Computed values

At the ωB97M-V//r²SCAN+rVV10 level, EtCOOH adsorbed on bare monoclinic ZrO2(-111) (coverage 0.75 per nm², intact) (remark: at best metastable, as a reacted form is lower in r2SCAN+rVV10; a bond of the surface opens) shows an adsorption energy, negative when adsorption is favourable of -1.98 eV.

At the rev-vdW-DF2 level, Rh(acac)(CO)2 adsorbed on Rh(111) precovered with 3.8 CO per nm² (1.57 nm² cell, acac: acetylacetonate) (remark: this method missed its lab check on clean surfaces) shows a surface binding energy of the adsorbate, E$_b$ (negative if bound) of -3.50 eV and a ΔE$_{ads}$ relative to the clean surface (positive = weaker adsorption) of -0.23 eV.

At the optB88-vdW//rev-vdW-DF2 level, Al(CH$_3$)$_3$ on Al-terminated Al$_3$Ta(110) with a preadsorbed CH$_3$O density of 8.6 × 10¹⁴ cm⁻² (1.4 nm² of surface per periodic cell) (remark: the same calculation in rev-vdW-DF2 missed its lab check on clean surfaces; an adsorbed state may be short-lived; the layer has a lower arrangement that the search missed) shows a surface binding energy of the adsorbate, E$_b$ (negative if bound) of -0.62 eV.

At the r²SCAN+rVV10 level, N$_2$ adsorbed on amorphous HfO$_2$ with 6.7 F per nm² (molecular adsorbate, areal density 0.84 nm⁻²) (remark: not checked against measurements; one small patch, and a learned potential made the glass; the surface is metastable, as it has a lower form) shows an adsorption energy, negative when adsorption is favourable of -0.42 eV.

According to RPBE//rev-vdW-DF2, Al(CH$_3$CH(CH$_2$)CH$_3$)F$_2$(ads) on RuAl(110) terminated by a mixed Al/Ru layer (remark: the same calculation in rev-vdW-DF2 missed its lab check) has a surface binding energy of the adsorbate, E$_b$ (negative if bound) of -0.63 eV and an E$_f$ (vs. Al(s), CH$_4$(g), HF(g), H$_2$(g)) of -0.03 eV.

According to rev-vdW-DF2, adsorbed 1,3-cyclohexadiene on Ru(0001) at a C$_2$H$_5$ precoverage of 4.9 nm⁻² (1.02 nm² cell, chd: 1,3-cyclohexadiene) (remark: this method missed its lab check on clean surfaces; the layer has a lower arrangement that the search missed; the search may have missed a lower arrangement of the layer) has a surface binding energy of the adsorbate, E$_b$ (negative if bound) of -0.80 eV and a ΔE$_{ads}$ relative to the clean surface (positive = weaker adsorption) of 1.67 eV.

At the optB88-vdW//rev-vdW-DF2 level, AlH3(N(CH3)3) adsorbed on Al-terminated θ-CuAl2(001) precovered with 2.2 hfac per nm² (1.83 nm² cell, hfac: hexafluoroacetylacetonate) (remark: the same calculation in rev-vdW-DF2 missed its lab check on clean surfaces; the surface itself rearranges; the layer rearranges into a lower form than its reference; the layer has a lower arrangement that the search missed; the search may have missed a lower arrangement of the layer) shows a surface binding energy of the adsorbate, E$_b$ (negative if bound) of -2.18 eV.

According to rev-vdW-DF2//r²SCAN+rVV10, pyridine adsorbed on α-quartz SiO2(0001) with 9.7 F per nm² (coverage 0.70 per nm², intact) (remark: not checked against measurements) has an adsorption energy, negative when adsorption is favourable of -0.66 eV.

At the optB88-vdW//rev-vdW-DF2 level, IrCl3 adsorbed on the Ir(111) surface precovered with 7.8 × 10^14 CO/cm² (cell cross-section 1.03 nm^2) (remark: the same calculation in rev-vdW-DF2 missed its lab check on clean surfaces; the layer rearranges into a higher form than its reference, and a lower one may exist) shows a surface binding energy of the adsorbate, E$_b$ (negative if bound) of -3.29 eV.

At the RPBE-D3//r²SCAN+rVV10 level, HCOOH on bare h-La$_2$O$_3$(0001) (molecular adsorbate, areal density 0.83 nm⁻²) (remark: at best metastable, as a reacted form is lower in r2SCAN+rVV10; a bond of the surface opens) shows an adsorption energy, negative when adsorption is favourable of -0.37 eV.

According to r²SCAN+rVV10//rev-vdW-DF2, AlH3(N(CH3)3) adsorbed on Al-terminated Al3Ti(110) precovered with 17.1 Al per nm² (1.4 nm² cell) (remark: the same calculation in rev-vdW-DF2 missed its lab check on clean surfaces) has a surface binding energy of the adsorbate, E$_b$ (negative if bound) of -1.15 eV and a ΔE$_{ads}$ relative to the clean surface (positive = weaker adsorption) of 0.52 eV.

At the rev-vdW-DF2//r²SCAN+rVV10 level, Ti(OiPr)4 adsorbed on bare β-Si3N4(0001) (molecular adsorbate, areal density 0.67 nm⁻²) (remark: not checked against measurements; the surface is metastable, as it has a lower form) shows an adsorption energy, negative when adsorption is favourable of -5.50 eV.